Simulation summary

## low-density a-InGaZnO₄ (ρ = 5.53 g/cm³), Ga atom (bonded to 4 O at 1.82 to 1.87 Å) (the higher in coupling of 2 such), pristine, quenched model 8
LAK on r²SCAN geometries results
remark: such values missed their lab check; a learned potential made the glass
C_Q(⁷¹Ga): 14.9 MHz